crystal	symmetry	method	net magnetic moment μ [Bohr magnetons per atom]
Ga36AsN35	P3m1, #156	r²SCAN	0.00
Ti2TaNbAu2N2	P2_1/m, #11	r²SCAN	0.00